[HSE] substitutional P on the S sublattice next to an adjacent V_S in the same S sublayer of unsupported monolayer 2H-MoS2 (remark: such sites, shapes and spins missed their lab check): nearest-neighbour P–Mo distance in charge state +1 = 2.34 angstrom, Bader charge on P (q = +1) = -0.40 e, overall spin moment when the charge is 0 = 1 Bohr magnetons, nearest-neighbour P–Mo distance in charge state 0 = 2.35 angstrom, Bader charge on P (q = 0) = -0.43 e, overall spin moment when the charge is -1 = 0.0 Bohr magnetons